DFT results

compound  symmetry  case  theory  result
Cs2SnBr6  Fm-3m  constrained to the Cs2SnI6 lattice  r2SCAN+SOC  polycrystalline shear modulus in the Voigt-Reuss-Hill approximation 1.05 GPa; E_Hill 2.45 GPa; C11 4.29 GPa; C12 -0.29 GPa; C44 0.58 GPa
PdNi2  Immm  -  SevenNet-l3i5 (machine-learned potential)  polycrystalline shear modulus in the Voigt-Reuss-Hill approximation 56.34 GPa; E_Hill 152.9 GPa; Poisson's ratio (Hill) 0.357; aggregate compressional wave velocity VP 5.061 km/s; polycrystalline transverse sound velocity 2.388 km/s; Debye temperature derived from elastic moduli 344.4 K
Ga4Al2NAs5  P3m1  -  GFN1-xTB (tight binding)  polycrystalline shear modulus in the Voigt-Reuss-Hill approximation 25.00 GPa; E_Hill 66.42 GPa; C11 99.87 GPa; C12 57.17 GPa; C13 35.30 GPa; C33 125.8 GPa
ordered In0.6Al0.4P  R3m  -  PET-OMat-S (machine-learned potential)  polycrystalline shear modulus in the Voigt-Reuss-Hill approximation 35.74 GPa; E_Hill 91.06 GPa; C11 120.1 GPa; C12 43.85 GPa; C13 35.72 GPa; C33 133.5 GPa
ScYN2  P4/mmm  -  WC  polycrystalline shear modulus in the Voigt-Reuss-Hill approximation 138.8 GPa; E_Hill 331.0 GPa; C11 359.4 GPa; C12 77.14 GPa; C13 88.85 GPa; C33 386.7 GPa
Mg3SeTe2  C2/m  -  PET-MAD-S 1.6 (machine-learned potential)  polycrystalline shear modulus in the Voigt-Reuss-Hill approximation 33.84 GPa; E_Hill 82.96 GPa; Poisson's ratio (Hill) 0.226; aggregate compressional wave velocity VP 4.542 km/s; polycrystalline transverse sound velocity 2.703 km/s; Debye temperature derived from elastic moduli 307.5 K
Al5GaSb6  P31m  -  PET-MAD-S 1.6 (machine-learned potential)  polycrystalline shear modulus in the Voigt-Reuss-Hill approximation 27.78 GPa; E_Hill 70.60 GPa; C11 93.13 GPa; C12 36.19 GPa; C13 24.01 GPa; C33 106.8 GPa
BaCd3S4  Pm-3m  -  PBE  polycrystalline shear modulus in the Voigt-Reuss-Hill approximation 22.31 GPa; E_Hill 58.86 GPa; C11 86.51 GPa; C12 38.25 GPa; C44 21.17 GPa
FeCoNi2  Pmma  -  MACE-MPA-0 (machine-learned potential)  polycrystalline shear modulus in the Voigt-Reuss-Hill approximation 92.85 GPa; E_Hill 239.7 GPa; Poisson's ratio (Hill) 0.291; aggregate compressional wave velocity VP 6.051 km/s; polycrystalline transverse sound velocity 3.287 km/s; Debye temperature derived from elastic moduli 487.8 K
Cs2SiF6  Fm-3m  -  PBE+D3  polycrystalline shear modulus in the Voigt-Reuss-Hill approximation 6.61 GPa; E_Hill 17.95 GPa; C11 30.76 GPa; C12 16.47 GPa; C44 6.27 GPa
Sn2Hg3Se4Te  I4mm  -  PET-MAD-S 1.6 (machine-learned potential)  polycrystalline shear modulus in the Voigt-Reuss-Hill approximation 15.40 GPa; E_Hill 40.17 GPa; C11 88.58 GPa; C12 45.35 GPa; C13 29.07 GPa; C33 23.93 GPa
Ga5InN6  P4/mmm  -  PBEsol  polycrystalline shear modulus in the Voigt-Reuss-Hill approximation 132.8 GPa; E_Hill 329.4 GPa; C11 422.4 GPa; C12 58.25 GPa; C13 152.9 GPa; C33 323.9 GPa
MgZnSn2O6  R3  -  MACE-MPA-0 (machine-learned potential)  polycrystalline shear modulus in the Voigt-Reuss-Hill approximation 57.77 GPa; E_Hill 153.2 GPa; C11 269.3 GPa; C12 125.2 GPa; C13 84.21 GPa; C33 215.9 GPa
half-Heusler ScAuSn  F-43m  -  PET-OMAD-S (machine-learned potential)  polycrystalline shear modulus in the Voigt-Reuss-Hill approximation 43.55 GPa; E_Hill 113.2 GPa; C11 134.9 GPa; C12 73.80 GPa; C44 55.20 GPa; Poisson's ratio (Hill) 0.300
AgPdAl2  Fm-3m  -  PET-OMAD-S (machine-learned potential)  polycrystalline shear modulus in the Voigt-Reuss-Hill approximation 27.97 GPa; E_Hill 78.20 GPa; C11 137.4 GPa; C12 122.6 GPa; C44 62.15 GPa; Poisson's ratio (Hill) 0.398
LiNbO3-type MgTiO3  R3c  -  rigid-ion Morse (force field)  polycrystalline shear modulus in the Voigt-Reuss-Hill approximation 103.7 GPa; E_Hill 264.2 GPa; C11 344.7 GPa; C12 127.0 GPa; C13 119.3 GPa; C33 333.1 GPa